Simulation summary

Calculations on N on the O site adjacent to Ge on the Zr site in monoclinic ZrO₂ [P2₁/c, monoclinic] (charge 0, spin 1/2, on the O site with 3 Zr at a mean 2.09 Å, about C1 symmetry, nucleus: O with 3 Zr at 2.05 to 2.17 Å, 2.81 Å from the atom with the most spin) with HSE06 hybrid DFT (remark: this charge is never the stable one) yield a principal ¹⁷O hyperfine value (smallest in size) of -5.29 MHz, a principal ¹⁷O hyperfine value (middle in size) of -5.55 MHz, a principal ¹⁷O hyperfine value (largest in size) of -20.9 MHz and a core-polarization part of the isotropic ¹⁷O hyperfine coupling of 4.15 MHz.